Calculated properties

1. Ti6InBi (Pm-3): PET-OMAD-S (machine-learned potential) E_form -0.18 eV atom⁻¹
2. VMoSSe3 (P3m1): LAK highest spin magnetic moment among all atomic sites 1.102 μ_B